DFT results

r²SCAN on HSE06 geometries run on ZnO, Ir_Zn center, charge 0, spin 3/2, about C3v symmetry finished: integrated spin density summed over all Ir sites = 2.21 electrons, integrated spin density summed over all O sites = 0.69 electrons, integrated spin density summed over all Zn sites = 0.10 electrons
hybrid DFT (HSE06) run on rutile TiO₂, Ir_Ti center, charge 0, spin 1/2, about C2h symmetry finished: integrated spin density summed over all Ir sites = 0.67 electrons, integrated spin density summed over all O sites = 0.33 electrons, integrated spin density summed over all Ti sites = 0.00 electrons